Simulation summary

crystal; symmetry; case; theory; remark; result
wurtzite GaN; -; cadmium–manganese defect pair (CdGa–MnGa), energetically preferred configuration in each charge state; HSE06; not checked against measurements; "transition level above the valence band top at a hydrostatic volume change of -1.5% (+1/0) 0.904 eV; transition level above the valence band top at a hydrostatic volume change of +1.5% (+1/0) 0.871 eV; transition level above the valence band top at -2% biaxial strain in the (001) plane (+1/0) 0.947 eV; transition level above the valence band top at +2% biaxial strain in the (001) plane (+1/0) 0.698 eV; transition level above the valence band top at -1% strain under uniaxial stress along [100] in the most favourable orientation (+1/0) 0.830 eV; transition level above the valence band top at +1% strain under uniaxial stress along [100] in the most favourable orientation (+1/0) 0.805 eV"
B1 MgO; -; gallium–titanium defect pair (GaMg–TiMg), energetically preferred configuration in each charge state; HSE06; "the pair may not be bound; the supercell may bias an open shell's anisotropy; not checked against measurements"; "transition level above the valence band top at a hydrostatic volume change of -1.5% (+2/+1) 4.550 eV; transition level above the valence band top at a hydrostatic volume change of +1.5% (+2/+1) 4.543 eV; transition level above the valence band top at -2% biaxial strain in the (001) plane in the most favourable orientation (+2/+1) 4.499 eV; transition level above the valence band top at +2% biaxial strain in the (001) plane in the most favourable orientation (+2/+1) 4.553 eV; transition level above the valence band top at -1% strain under uniaxial stress along [110] in the most favourable orientation (+2/+1) 4.511 eV; transition level above the valence band top at +1% strain under uniaxial stress along [110] in the most favourable orientation (+2/+1) 4.496 eV"
zinc-blende GaP; F-43m; nickel on the gallium site (NiGa), energetically preferred configuration in each charge state; HSE06; "the spin is unsure; not checked against measurements"; "transition level above the valence band top at a hydrostatic volume change of -1.5% (0/-1) 0.369 eV; transition level above the valence band top at a hydrostatic volume change of +1.5% (0/-1) 0.338 eV; transition level above the valence band top at -2% biaxial strain in the (001) plane in the most favourable orientation (0/-1) 0.271 eV; transition level above the valence band top at +2% biaxial strain in the (001) plane in the most favourable orientation (0/-1) 0.153 eV; transition level above the valence band top at -1% strain under uniaxial stress along [110] in the most favourable orientation (0/-1) 0.285 eV; transition level above the valence band top at +1% strain under uniaxial stress along [110] in the most favourable orientation (0/-1) 0.281 eV"
monoclinic HfO₂; -; carbon–indium defect pair (CO–InHf), energetically preferred configuration in each charge state; HSE06; "the pair may not be bound; the supercell may bias an open shell's anisotropy; its two charges lie on unlike sites or axes; not checked against measurements"; "transition level above the valence band top at a hydrostatic volume change of -1.5% (0/-3) 3.337 eV; transition level above the valence band top at a hydrostatic volume change of +1.5% (0/-3) 3.238 eV; transition level above the valence band top at -2% biaxial strain in the (001) plane (0/-3) 3.425 eV; transition level above the valence band top at +2% biaxial strain in the (001) plane (0/-3) 3.181 eV; transition level above the valence band top at -1% strain under uniaxial stress along [100] (0/-3) 3.328 eV; transition level above the valence band top at +1% strain under uniaxial stress along [100] (0/-3) 3.238 eV"
ordered Hf₀.₅Zr₀.₅O₂; Pc; nitrogen–tungsten defect pair (NO–WHf), ordered phase of the alloy, minimum-energy defect configuration at each q; HSE06; "the supercell may bias an open shell's anisotropy; its two charges lie on unlike sites or axes; not checked against measurements"; "transition level above the valence band top at a hydrostatic volume change of -1.5% (0/-1) 4.055 eV; transition level above the valence band top at a hydrostatic volume change of +1.5% (0/-1) 4.129 eV; transition level above the valence band top at -2% biaxial strain in the (001) plane (0/-1) 4.001 eV; transition level above the valence band top at +2% biaxial strain in the (001) plane (0/-1) 4.239 eV; transition level above the valence band top at -1% strain under uniaxial stress along [100] (0/-1) 3.993 eV; transition level above the valence band top at +1% strain under uniaxial stress along [100] (0/-1) 4.177 eV"